First-principles data

Task: estimate the LAK on r2SCAN geometries result for a Ga atom (bonded to 4 O at 1.83 to 1.85 Å) in amorphous InGaZnO4 of low density (5.53 g/cm³) (defect-free, quenched sample 3) (remark: such values missed their lab check; a learned potential made the glass).
Answer: ⁷¹Ga NMR quadrupolar coupling parameter C_Q -7.3 MHz